- SnIn4Ag3 (space group P3m1, trigonal), neutral interstitial nitrogen atom, 32-atom host supercell, chemical potentials taken from the elemental phases: HSE06 (remark: doubtful: it includes the strain energy of another functional's geometry) defect formation energy 2.07 eV
- GaScY2N4 (space group C2/m, monoclinic), (0 1 0) slab, film 6.5 angstroms in thickness: HISS+SOC electron affinity 1.58 eV
- Ni5Ge3 (space group P63/mcm, hexagonal), aluminum dopant on a germanium site, 1/12 substitution: PBEsol density of states within about 0.4 eV of the Fermi level 0.406 states/eV per atom
- FrAg3S2 (space group P-3m1): HSE06 calculated band gap 3.13 eV
- RbAlC2O6 (space group R-3), Cd substituting for Al, 1 in 4: r2SCAN (remark: doubtful) substitution energy 6.88 eV
- Ni5Ta (space group C2/m, monoclinic), (1 0 0) slab, film 15.2 angstroms in thickness: HSE12s work function 4.45 eV
- Ta4Zr3C7 (space group P1, triclinic), neutral carbon monovacancy (site 3 of 7), cell size N_atoms = 42: HSE06 density of states within about 0.4 eV of the Fermi level 0.204 states/eV per atom
- NbScGe (space group I4/mmm, tetragonal): TASK calculated band gap 0.00 eV
- Sn4AlAg3Ca2 (space group P-4m2, tetragonal): r2SCAN lattice constant a 4.422 Å, lattice constant c 12.33 Å
- Sn5Ge3Si4 (space group P3m1, trigonal), neutral germanium-on-silicon antisite defect (site 1 of 4), cell size N_atoms = 36: vdW-DF2 calculated gap between filled and empty levels 0.000 eV
- Mn4TaHf3 (space group P4/mmm, tetragonal): r2SCAN (remark: doubtful) net moment 0.29 μB per atom
- Ni2Mn (space group I41/amd, tetragonal): r²SCAN+rVV10 net moment 1.62 μB per atom
- NiFeMn2Ge2 (space group Amm2, orthorhombic): r2SCAN (remark: doubtful) volume 12.9 Å³ per atom
- ecandrewsite (zinc metatitanate), silver dopant on a zinc site, 1/8 substitution: LDA net spin moment of the cell 1 μB, largest spin moment on one atom 0.387 μB
- Si5C3 (space group I-42m, tetragonal), neutral carbon monovacancy (site 2 of 2), cell size N_atoms = 40: HSE06 calculated widest gap near the Fermi level 0.757 eV, calculated gap between filled and empty levels 0.757 eV
- Ba2Sr7, (10-11) film, about 10 Å thick ({811} on the underlying cubic axes), with Y for the outermost Sr: HISS calculated band gap 0.00 eV